1. In1 Nb1 Ru2 (space group P4/mmm): r²SCAN partial DOS of Ru 4d states at E_F per eV and Ru atom 0.42, partial DOS of Nb 4d states at E_F per eV and Nb atom 0.44, partial DOS of In 5s states at E_F per eV and In atom 0.032, partial DOS of In 5p states at E_F per eV and In atom 0.038